## half-Heusler MgPdSb (space group F-43m)
r2SCAN meta-GGA results
remark: not checked against measurements
Sb p contribution to the projected density of states at the Fermi level: 58 %

## L12 ScPd3 (space group Pm-3m)
r2SCAN meta-GGA results
remark: not checked against measurements
Sc s-state weight in the summed PDOS at EF: 10 %
PDOS_Sc-d(EF)/ΣPDOS(EF): 15 %
Pd s-state weight in the summed PDOS at EF: 7 %
Pd p contribution to the projected density of states at the Fermi level: 4 %
PDOS_Pd-d(EF)/ΣPDOS(EF): 64 %

## CsCl-type RuAl
r2SCAN meta-GGA results
remark: not checked against measurements
Ru s-state weight in the summed PDOS at EF: 1 %
Ru p contribution to the projected density of states at the Fermi level: 2 %
PDOS_Ru-d(EF)/ΣPDOS(EF): 86 %
Al s-state weight in the summed PDOS at EF: 1 %
Al p contribution to the projected density of states at the Fermi level: 10 %
PDOS_Al-d(EF)/ΣPDOS(EF): 1 %

## MgNiGe (space group Pnma)
r2SCAN meta-GGA results
remark: not checked against measurements
Mg s-state weight in the summed PDOS at EF: 5 %
Mg p contribution to the projected density of states at the Fermi level: 3 %
Ni s-state weight in the summed PDOS at EF: 2 %
Ni p contribution to the projected density of states at the Fermi level: 4 %
PDOS_Ni-d(EF)/ΣPDOS(EF): 44 %
Ge s-state weight in the summed PDOS at EF: 3 %